Computed values

AlB2-type YB₂ by r²SCAN => shear modulus 157.5 GPa, Young's modulus 360 GPa
PdCdCl₄ [P4̄2c, No. 112] by r²SCAN => formation energy -0.96 eV per atom
CoNaS₂ [I4/mcm, No. 140] by r²SCAN => density 3.25 g/cm³, energy above competing phases 193 meV/atom, cohesive energy 3.57 eV/atom, states at Fermi level 0.28 per eV per atom
V₃Ca₂O₅ [P4₂, No. 77] by PBEsol => formation energy -2.16 eV per atom
FeRbBr₃ [Ibam, No. 72] by r²SCAN => magnetic moment 0.00 μB per atom
TiMgLa₂O₆ [P2₁/c, No. 14] by PBE => magnetic moment 0.00 μB per atom
Ti₃Mg₂N₅ [P1̄, No. 2] by r²SCAN => bulk modulus 234 GPa
Fe₂Rb₇F₁₁ [I4/mmm, No. 139] by r2SCAN+U => density 3.99 g/cm³, energy above competing phases 8 meV/atom
BiNiGd [F4̄3m, No. 216] by PBE => largest atomic moment 6.95 μB, magnetisation 0.00 T, lead of parallel spins over the best other order -4 meV per magnetic atom
EuAuCd [Pnma] by PBE => magnetic moment 0.00 μB per atom
scheelite YPO₄ by r²SCAN => shear modulus 76 GPa, Young's modulus 198 GPa
ScEuO₃ [R3c, No. 161] by r²SCAN => magnetic moment 1.20 μB per atom